Computed values

BrCl2OTa (C2/m, No. 12), neutral point defect V_Ta, 30-atom supercell, referenced to the pure elements by vdW-DF2 (remark: doubtful: it includes the strain energy of another functional's geometry) -> formation energy 11.1 eV
Ga4Mn3 (R-3m, No. 166), neutral point defect V_Ga (11-fold site), 28 atoms/cell by optPBE-vdW -> density of states within about 0.4 eV of the Fermi level 0.642 states/eV per atom, spin polarisation near the Fermi level -34.12 %, net spin moment of the cell 30.25 μB, largest spin moment on one atom 2.850 μB
AuCu5 (Cmmm, No. 65) by HSEsol -> density of states within about 0.4 eV of the Fermi level 0.216 states/eV per atom
Fe5Ni3PdPt (P4mm, No. 99), (110)-oriented surface, 7.3 Å thick by DFT (r2SCAN) -> magnetic moment 1.8 μB/atom
Ge2In4Sr3 (C2/m, No. 12), (010)-oriented surface, 9.2 Å thick by hybrid DFT (HSE06) (remark: doubtful: it includes the strain energy of another functional's geometry) -> surface energy 0.7 J/m2
perovskite BaO3Sn, point defect Si_Sn, dopant: Si, 12.5% by hybrid DFT (HSE06) -> lattice constant a 4.080 Å, mean distance from the doped site to its 6 nearest neighbours 1.881 Å, change in volume per atom -2.999 %
HfPdSb (Pnma), (010) surface, 4.4 Å film by hybrid DFT (HSE06) -> density of states within about 0.2 eV of the Fermi level 0.554 states/eV per atom
TbScGe (I4/mmm), (001) surface, 7.7 Å film by DFT (r2SCAN) -> magnetic moment 1.9 μB/atom
Ti2Rh3Cu, (10-10) film, about 7 Å thick ({211} on the underlying cubic axes), with Au for the outermost Cu by DFT (PBEsol) -> mean distance to the nearest neighbour 2.503 Å, height between the outermost atoms 6.362 Å, distance from a replaced site to the nearest atom of the rest of the film 2.676 Å
MoNb5Ti2 (I4/mmm, No. 139) by rev-vdW-DF2 -> density of states within about 0.2 eV of the Fermi level 1.583 states/eV per atom
Al3Co (P-3m1, No. 164) by DFT (PBEsol) -> density of states within about 0.4 eV of the Fermi level 0.583 states/eV per atom, spin polarisation near the Fermi level -18.44 %, largest spin moment on one atom 0.531 μB
BaMgAuGa2 (Imm2), (010) surface, 11.4 Å film by DFT (r2SCAN) -> surface energy 0.8 J/m2
Al2CoFe4 (R-3m, No. 166), neutral point defect Fe_Al, 28-atom supercell, referenced to the pure elements by MACE-MPA-0 (machine-learned potential) -> formation energy 0.9 eV
CdMgSe3Zn (P6_3mc, No. 186) by r2SCAN+D3(BJ) -> formation energy -1.0 eV/atom
Hf6N2O (P-31m, No. 162), neutral point defect V_N, 27 atoms/cell by hybrid DFT (HSE06) -> density of states within about 0.4 eV of the Fermi level 0.407 states/eV per atom
NaPb2RbSb2 (Cm, No. 8) by hybrid DFT (HSE06) -> volume 37 Å³/atom
AuPdSbSn (P3m1, No. 156) by DFT (r2SCAN) -> computed band gap 0.0 eV
GeKLaSe4 (P2_1, No. 4), neutral point defect K_i, 28-atom supercell, referenced to the pure elements by MACE-MPA-0 (machine-learned potential) -> formation energy -1.0 eV
HfMoN4Zr2 (P3m1, No. 156), neutral point defect V_Hf, 32 atoms/cell by DFT (r2SCAN) -> density of states within about 0.4 eV of the Fermi level 0.412 states/eV per atom
Cd3MgSeTe3 (Amm2, No. 38), neutral point defect V_Se, 32-atom supercell, referenced to the pure elements by DFT (PBEsol) -> formation energy 2.8 eV
Cd4ZnSe2Te3 (R3m) by DFT (r2SCAN) -> hole mass (harmonic mean over directions) 0.265 m_e
CrCu6O8 (Fm-3m, No. 225), neutral point defect V_Cu, 30 atoms/cell by DFT (PBEsol) -> mean outward shift of the defect site's first shell of neighbours 0.122 Å, largest shift of a host atom 0.132 Å
NbPd2Pt4 (C2/m, No. 12) by DFT (PBEsol) -> elastic Debye temperature 318.4 K
Si3U (Pm-3m, No. 221), (311)-oriented surface, 12.0 Å thick by LDA+SOC (remark: doubtful: it includes the strain energy of another functional's geometry) -> surface energy 2.1 J/m2